{"compound": "(100)-oriented Au4 Bi12 Cs1 surface", "space_group": "Im-3", "method": "the study of adsorption in BEEF-vdW (on RPBE's structures)", "standard deviation of the hydrogen adsorption energy over the BEEF-vdW ensemble [eV]": 0.09, "Bayesian error estimate for the CO adsorption energy (BEEF-vdW) [eV]": 0.13, "standard deviation of E_ads(H) − E_ads(CO) over the BEEF-vdW ensemble [eV]": 0.12}